First-principles data

- nickel monosilicide, film, in (100) orientation,, ≈10 Å thick, Si → Al substitution at the outermost Si sites: DFT-PBE D(E) averaged from about 0.2 eV below to about 0.2 eV above EF 0.482 states/eV per atom